DFT results

Compound, Symmetry, Case, Theory, Remark, Binding energy of interstitial bromine to the vacancy excluding ZPE (positive for attraction) [eV], "Energy released when the vacancy captures an interstitial Br atom (positive if exothermic, with r²SCAN zero-point correction) [eV]"
MoN, #62, "Br bound to the Mo vacancy, Br adjacent to 5 Mo and 6 N, with off-site displacement of host N", RPBE on rescaled r2SCAN geometries, "not checked against measurements; the small cell strains the interstitial, raising its energy; the small cell strains the trapped impurity, raising its energy", 2.33, 2.34